DFT results

## single Au adatom at a close-packed step of fcc Co(100)
RPBE results
remark: the same calculation in r2SCAN+rVV10 missed its lab check on metal adatoms
adsorption energy of the adatom attached to the step from the lower terrace, free-atom reference (negative = bound): -3.040 eV